Compound	System	Functional	Remark	Result
H loss from Si$_2$H$_6$* to give SiH$_3$SiH$_2$* and H* on the Si-terminated (110) facet of Mo$_3$Si already carrying 8.9 Cl adatoms per nm²	cell cross-section 1.35 nm^2	r2SCAN+rVV10//rev-vdW-DF2	the same calculation in rev-vdW-DF2 missed its lab check on clean surfaces' barriers; an adsorbed state may be short-lived; the layer rearranges into a higher form than its reference, and a lower one may exist; no saddle, and the path may rise further	top of the proposed energy profile, referenced to the adsorbed reactant 1.09 eV
decomposition SiH$_3$OCH(CH$_3$)$_2$* → CH$_3$CH(CH$_3$)O* + SiH$_3$* on Si/Ti-terminated C54-structured TiSi$_2$(131) (axes a < b < c)	-	RPBE//rev-vdW-DF2	no saddle, as the path falls straight to the products; the top lies below the separated reactants or products	top of the proposed energy profile, referenced to the adsorbed reactant -0.02 eV; apparent barrier along the proposed path, referenced to the gas-phase reactant -0.73 eV